Calculated properties

OFR2 gives Al$_4$Ga$_3$P$_7$ [R3m] (remark: doubtful: it includes the strain energy of another functional's geometry) a formation enthalpy of -0.58 eV per atom. r2SCAN predicts that InCsS$_2$ [R$\bar{3}$m] has a static k value of 13.2. PBEsol+D3 predicts that Al$_2$InBP$_4$ [R3m] (at 8 GPa) has a volume of 17.9 Å^3/atom. HSE06 predicts that Sn$_3$C$_2$Si$_3$ [P3m1] has a calculated band gap E$_g$ of 0.00 eV.